First-principles data

When Cd2ZnCl6 in C2/m, no. 12 is calculated with DFT-LDA (remark: doubtful), the hole mass (harmonic mean over directions) is 1.949 m_e.
We ran GGA-PBE on Ga10AlInP10As2 in P1 and found that its hole mass (harmonic mean over directions) is 0.217 m_e.
We ran GFN1-xTB (tight binding) on ordered Sn0.0625Ge0.0625Si0.875 in Cm, no. 8 (remark: doubtful: the gap is so narrow that the bands may be inverted) and found that its hole mass (harmonic mean over directions) is 0.267 m_e.
When Ca3AsPO8 in R3m, no. 160 is calculated with r2SCAN meta-GGA (remark: doubtful), the hole mass (harmonic mean over directions) is 2.319 m_e.